Simulation summary

r²SCAN gives Sr2CuMnO3S in P4/nmm an ε_1 at 633 nm of 5.3 and an Im(ε) at 633 nm of 0.74.

r²SCAN predicts that ordered In₀.₅Ga₁.₅Sn in Cmcm has a DOS at the Fermi level of 0.42 per eV per atom.